First-principles data

When HgZnCdSe3 (Cc) (+2% uniaxial strain along [010]) is calculated with DFT-r2SCAN, the lowest zone-center optical phonon frequency (negative if imaginary) is 26.57 cm⁻¹.

We ran DFT-PBEsol on AgAlS2 (P3m1) (+1.5% biaxial strain in the (0001) plane) and found that its lowest zone-center optical phonon frequency (negative if imaginary) is 48.30 cm⁻¹, its average high-frequency dielectric constant is 7.964, its static refractive index n(0) averaged over directions is 2.822 and its birefringence n_∥ − n_⊥ relative to the optic axis is 0.145. In the lab, unstrained AgAlS2 (chalcopyrite, I-42d) shows a refractive index of 2.3.

When YNbO4 (P2/c, no. 13) (-2.4% uniaxial strain parallel to [100]) is calculated with CHGNet 0.3.0 (machine-learned potential), the lowest zone-center optical phonon frequency (negative if imaginary) is 110.7 cm⁻¹.

We ran PBEsol+D4 on wurtzite GaN (P6_3mc, no. 186) (sheared by +2.25% between the [1-100] and [11-20] axes) and found that its lowest zone-center optical phonon frequency (negative if imaginary) is 134.7 cm⁻¹.

When CuNb2Sb3 (P-4m2) (+1.5% uniaxial strain along [001]) is calculated with DFT-r2SCAN, the lowest zone-center optical phonon frequency (negative if imaginary) is 89.06 cm⁻¹.

We ran DFT-PBEsol on AuCl (I4_1/amd, no. 141) (under biaxial strain of +3% in the (001) plane) and found that its lowest zone-center optical phonon frequency (negative if imaginary) is 27.46 cm⁻¹.

We ran DFT-PBEsol on Ti2PtAuIn2 (P-6m2) and found that its lowest zone-center optical phonon frequency (negative if imaginary) is 61.57 cm⁻¹, its phonon resistivity ρ_ph perpendicular to c at room temperature is 76.11 uOhm cm, its c-axis electron-phonon resistivity at room temperature is 15.69 uOhm cm, its electron-phonon coupling constant λ is 0.499 and its electron MFP at room temperature is 3.292 nm.

We ran DFT-PBEsol on WInO4 (P21/c) (-1.2% uniaxial strain along [100]) and found that its lowest zone-center optical phonon frequency (negative if imaginary) is 82.17 cm⁻¹.

When CO2 (P4_2/mnm, no. 136) (at 2 gigapascals) is calculated with rVV10, the lowest zone-center optical phonon frequency (negative if imaginary) is 127.3 cm⁻¹.

We ran SevenNet-l3i5 (machine-learned potential) on BeNa2I3Br (Cm, no. 8) and found that its lowest zone-center optical phonon frequency (negative if imaginary) is 19.06 cm⁻¹.

When RbHgScF6 (P312, no. 149) (+2.4% uniaxial deformation along [11-20], cell otherwise fixed) is calculated with DFT-PBEsol, the lowest zone-center optical phonon frequency (negative if imaginary) is 54.61 cm⁻¹, the average high-frequency dielectric constant is 2.246 and the static refractive index n(0) averaged over directions is 1.499.

We ran DFT-HSE06 on InGaPSb (P2_1/m, no. 11) and found that its lowest zone-center optical phonon frequency (negative if imaginary) is 22.64 cm⁻¹.